DFT results

When tetragonal Ni2Si2Zr (space group #139) (+2.25% shear strain between [100] and [001]) is calculated with r2SCAN+rVV10, the density of states within about 0.2 eV of the Fermi level is 0.547 states/eV per atom, the energy relative to the unstrained cell is 2.288 meV/atom and the shear stress is 2.415 GPa. When HfNb2Cu (space group P4/mmm) (on the lattice of HfZr2Cu) is calculated with PBEsol, the density of states within about 0.2 eV of the Fermi level is 1.150 states/eV per atom, the mean Fermi velocity is 2.928 10⁵ m/s, the elastic constant C11 is 136.4 GPa, the elastic constant C12 is 50.45 GPa, the elastic constant C13 is 103.7 GPa and the elastic constant C33 is 97.60 GPa. We ran SCAN+rVV10 on tetragonal BaCoHO2 (space group #123) and found that its density of states within about 0.2 eV of the Fermi level is 0.350 states/eV per atom, its spin polarisation near the Fermi level is -31.66 % and its largest spin moment on one atom is 2.024 μB. When hexagonal Co7Mn (space group #187) is calculated with PBEsol (remark: doubtful), the density of states within about 0.2 eV of the Fermi level is 0.946 states/eV per atom, the spin polarisation near the Fermi level is -36.76 %, the largest spin moment on one atom is 2.372 μB, the magnetocrystalline anisotropy (positive for an easy axis) is -0.001 meV/atom, the magnetocrystalline anisotropy per volume (positive for an easy axis) is -0.015 MJ/m³ and the orbital moment of the most magnetic element is 0.022 μB. We ran r2SCAN on cubic RuTi3 (space group #225) and found that its density of states within about 0.2 eV of the Fermi level is 0.690 states/eV per atom, its mean Fermi velocity is 4.211 10⁵ m/s, its spin polarisation near the Fermi level is 2.98 % and its largest spin moment on one atom is 1.237 μB. When Pt4NiCu5 (space group P4/mmm) (+1% biaxial strain in the (001) plane) is calculated with PBEsol (remark: doubtful), the density of states within about 0.2 eV of the Fermi level is 1.054 states/eV per atom, the spin polarisation near the Fermi level is -17.77 % and the largest spin moment on one atom is 0.258 μB. When trigonal Se3Si2 (space group #162) is calculated with LDA (VWN), the density of states within about 0.2 eV of the Fermi level is 0.388 states/eV per atom. When trigonal PtSe2Te2Ti (space group #156) (-3% uniaxial strain along [1-100]) is calculated with rev-vdW-DF2, the density of states within about 0.2 eV of the Fermi level is 0.396 states/eV per atom, the energy relative to the unstrained cell is 5.531 meV/atom and the uniaxial stress, positive in tension is -2.431 GPa.